Calculated properties

Calculations on Nb2TiVO8 (Pmmm) with DFT (r2SCAN) yield a formation enthalpy of -2.97 eV/atom.
Calculations on HfGeO4 (R-3m) with DFT (r2SCAN) yield a formation enthalpy of -2.43 eV/atom.
With rev-vdW-DF2, we obtain for In3Al3AsSb5 (No. 156) a formation enthalpy of -0.14 eV/atom.
Calculations on RbLaOSe (No. 25) with DFT-PBE yield a formation enthalpy of -1.99 eV/atom.
With DFT-PBE, we obtain for HfZr3Se8 (No. 115) a formation enthalpy of -1.07 eV/atom.
Calculations on Dy2FeAl (No. 185) with DFT-PBE yield a formation enthalpy of -0.17 eV/atom.
With DFT (LDA), we obtain for Al3As2Sb (No. 44) (remark: doubtful: it includes the strain energy of another functional's geometry) a formation enthalpy of -0.36 eV/atom.
With DFT-PBEsol, we obtain for GaTaS2Se2 (No. 6) (remark: doubtful: it includes the strain energy of another functional's geometry) a formation enthalpy of -0.66 eV/atom.
With DFT (r2SCAN), we obtain for In2SeS (No. 31) a formation enthalpy of -0.67 eV/atom.
Calculations on Pt4GeSi3 (No. 160) with vdW-DF-cx (remark: doubtful: it includes the strain energy of another functional's geometry) yield a formation enthalpy of -0.48 eV/atom.
Calculations on CoNi3Ge2Si2 (Pm) with DFT (LDA) (remark: doubtful: it includes the strain energy of another functional's geometry) yield a formation enthalpy of -0.43 eV/atom.
Calculations on PbHgSSe (P4/mmm) with MACE-MPA-0 (machine-learned potential) yield a formation enthalpy of -0.28 eV/atom.